DFT results

gaseous SiH2(CF3)⁺, singlet, rearranged, cation of: dihydrido(trifluoromethyl)silicon / ωB97X-D3(BJ) / smallest Si–H separation: 1.466 Å / internuclear separation R(Si–C): 2.015 Å
gaseous SiH2(OMe), name: dihydrido(methoxo)silicon / ωB97X-D3(BJ) / shortest center-to-ligand Si-H distance: 1.487 Å / longest center-to-ligand Si–H distance: 1.497 Å / internuclear separation R(Si–O): 1.647 Å / angle subtended at Si by two H atoms: 111 degrees / minimum H-Si-O angle: 106 degrees / largest angle subtended at Si by H and O: 110 degrees